Calculated properties

## Ti$_{4}$Ta$_{9}$V$_{5}$Ge$_{6}$C$_{12}$ in P3m1
r²SCAN results
strain ε of the best symmetry-retaining coincidence lattice with 4H-SiC(0001): 1.2 %
epitaxial strain on 4H-SiC(0001) at the optimal symmetry-conserving simple lattice match: 1.2 %
misfit strain for the best simple match to 4H-SiC(0001): 1.2 %

## TiTaWGeC$_{2}$ in P6$_{3}$mc
r²SCAN results
strain ε of the best symmetry-retaining coincidence lattice with 4H-SiC(0001): 1.1 %
minimum matching area on 4H-SiC(0001) within 2% lattice mismatch: 8 Å²
epitaxial strain on 4H-SiC(0001) at the optimal symmetry-conserving simple lattice match: 1.1 %
misfit strain for the best simple match to 4H-SiC(0001): 1.1 %

## SiO2 in Fd-3m
r²SCAN results
strain ε of the best symmetry-retaining coincidence lattice with 4H-SiC(0001): 1.9 %
minimum matching area on 4H-SiC(0001) within 2% lattice mismatch: 25 Å²
epitaxial strain on 4H-SiC(0001) at the optimal symmetry-conserving simple lattice match: 1.9 %
misfit strain for the best simple match to 4H-SiC(0001): 1.9 %